Task: estimate the r2SCAN + spin-orbit coupling result for holes in SnS2 [R-3m].
Answer: 900 K Seebeck coefficient when doped to 1e+18 carriers per cubic centimeter 827 μV K⁻¹, 900 K Seebeck coefficient when doped to 1e+19 carriers per cubic centimeter 631 μV K⁻¹, 900 K Seebeck coefficient when doped to 1e+20 carriers per cubic centimeter 433 μV K⁻¹ and 900 K Seebeck coefficient when doped to 1e+21 carriers per cubic centimeter 241 μV K⁻¹

Task: estimate the r2SCAN + spin-orbit coupling result for valence-band holes in magnesium aluminum oxide (Mg3Al14O24) [Cm] (remark: The holes are so heavy that they may hop rather than move in bands, which the calculation assumes).
Answer: 900 K Seebeck coefficient when doped to 1e+18 carriers per cubic centimeter 757 μV K⁻¹, 900 K Seebeck coefficient when doped to 1e+19 carriers per cubic centimeter 558 μV K⁻¹, 900 K Seebeck coefficient when doped to 1e+20 carriers per cubic centimeter 359 μV K⁻¹ and 900 K Seebeck coefficient when doped to 1e+21 carriers per cubic centimeter 151 μV K⁻¹

Task: estimate the HSE06 + spin-orbit coupling result for conduction-band electrons in barium strontium titanium oxide (BaSrTiO4) [I4mm].
Answer: 900 K Seebeck coefficient when doped to 1e+18 carriers per cubic centimeter -635 μV K⁻¹, 900 K Seebeck coefficient when doped to 1e+19 carriers per cubic centimeter -437 μV K⁻¹, 900 K Seebeck coefficient when doped to 1e+20 carriers per cubic centimeter -239 μV K⁻¹ and 900 K Seebeck coefficient when doped to 1e+21 carriers per cubic centimeter -60 μV K⁻¹

Task: estimate the HSE06 + spin-orbit coupling result for valence-band holes in gallium selenide (GaSe2) [P-1].
Answer: 900 K Seebeck coefficient when doped to 1e+18 carriers per cubic centimeter 746 μV K⁻¹, 900 K Seebeck coefficient when doped to 1e+19 carriers per cubic centimeter 566 μV K⁻¹, 900 K Seebeck coefficient when doped to 1e+20 carriers per cubic centimeter 368 μV K⁻¹ and 900 K Seebeck coefficient when doped to 1e+21 carriers per cubic centimeter 170 μV K⁻¹

Q: What does HSE06 + spin-orbit coupling give for valence-band holes in zirconium titanium platinum antimonide (ZrTi2Pt4Sb4) [I-42m]?
A: The 900 K Seebeck coefficient when doped to 1e+18 carriers per cubic centimeter is 762 μV K⁻¹, the 900 K Seebeck coefficient when doped to 1e+19 carriers per cubic centimeter is 571 μV K⁻¹, the 900 K Seebeck coefficient when doped to 1e+20 carriers per cubic centimeter is 374 μV K⁻¹ and the 900 K Seebeck coefficient when doped to 1e+21 carriers per cubic centimeter is 186 μV K⁻¹.

Q: What does r2SCAN + spin-orbit coupling give for valence-band holes in K2Al2O3F2 [C2/m]?
A: The 900 K Seebeck coefficient when doped to 1e+18 carriers per cubic centimeter is 767 μV K⁻¹, the 900 K Seebeck coefficient when doped to 1e+19 carriers per cubic centimeter is 569 μV K⁻¹, the 900 K Seebeck coefficient when doped to 1e+20 carriers per cubic centimeter is 370 μV K⁻¹ and the 900 K Seebeck coefficient when doped to 1e+21 carriers per cubic centimeter is 172 μV K⁻¹.

Task: estimate the HSE06 + spin-orbit coupling result for conduction-band electrons in Mg2InSbO6 [R3].
Answer: 900 K Seebeck coefficient when doped to 1e+18 carriers per cubic centimeter -495 μV K⁻¹, 900 K Seebeck coefficient when doped to 1e+19 carriers per cubic centimeter -299 μV K⁻¹ and 900 K Seebeck coefficient when doped to 1e+20 carriers per cubic centimeter -126 μV K⁻¹

Task: estimate the r2SCAN + spin-orbit coupling result for conduction-band electrons in Na4OBr2 [I4/mmm].
Answer: 900 K Seebeck coefficient when doped to 1e+18 carriers per cubic centimeter -499 μV K⁻¹, 900 K Seebeck coefficient when doped to 1e+19 carriers per cubic centimeter -304 μV K⁻¹ and 900 K Seebeck coefficient when doped to 1e+20 carriers per cubic centimeter -129 μV K⁻¹

Q: What does HSE06 + spin-orbit coupling give for conduction-band electrons in ZnInGaSe2S2 [P1]?
A: The 900 K Seebeck coefficient when doped to 1e+18 carriers per cubic centimeter is -437 μV K⁻¹, the 900 K Seebeck coefficient when doped to 1e+19 carriers per cubic centimeter is -245 μV K⁻¹ and the 900 K Seebeck coefficient when doped to 1e+20 carriers per cubic centimeter is -94 μV K⁻¹.

Task: estimate the HSE06 + spin-orbit coupling result for valence-band holes in anti-K2NiF4-type Sr4Sb2O.
Answer: 900 K Seebeck coefficient when doped to 1e+18 carriers per cubic centimeter 602 μV K⁻¹, 900 K Seebeck coefficient when doped to 1e+19 carriers per cubic centimeter 405 μV K⁻¹, 900 K Seebeck coefficient when doped to 1e+20 carriers per cubic centimeter 216 μV K⁻¹ and 900 K Seebeck coefficient when doped to 1e+21 carriers per cubic centimeter 68 μV K⁻¹

Task: estimate the r2SCAN + spin-orbit coupling result for valence-band holes in Ba2TiOF6 [Cc].
Answer: 900 K Seebeck coefficient when doped to 1e+18 carriers per cubic centimeter 777 μV K⁻¹, 900 K Seebeck coefficient when doped to 1e+19 carriers per cubic centimeter 578 μV K⁻¹, 900 K Seebeck coefficient when doped to 1e+20 carriers per cubic centimeter 380 μV K⁻¹ and 900 K Seebeck coefficient when doped to 1e+21 carriers per cubic centimeter 181 μV K⁻¹

Task: estimate the r2SCAN + spin-orbit coupling result for conduction-band electrons in Ba2Zn2ClF7 [P2_1/m].
Answer: 900 K Seebeck coefficient when doped to 1e+18 carriers per cubic centimeter -562 μV K⁻¹, 900 K Seebeck coefficient when doped to 1e+19 carriers per cubic centimeter -365 μV K⁻¹ and 900 K Seebeck coefficient when doped to 1e+20 carriers per cubic centimeter -179 μV K⁻¹